Computed values

We ran r²SCAN on a Zn atom (neighbours O at 1.89, 1.99 and 2.00 Å; H at 1.63 Å; nearest metal Zn at 2.77 Å; 1.63 Å from the defect) at interstitial H (charge -1; as H on metal; nearest metals Zn at 1.6 Å, Zn at 1.7 Å, Zn at 2.5 Å, Zn at 2.9 Å and Zn at 3.1 Å) in amorphous InGaZnO4 of low density (5.53 g/cm³) (remark: not checked against measurements; a learned potential made the glass; usually not the lowest form at this charge; includes a lasting rearrangement of the glass; without the cell's charged background, about 0.2 eV higher per unit of positive charge; with the core hole its sign may differ) and found that its initial-state Zn 1s binding-energy shift (relative to its element's mean in the defect-free film) is 0.51 eV and its initial-state Zn 1s binding-energy shift (relative to the same atom without the defect) is 0.08 eV.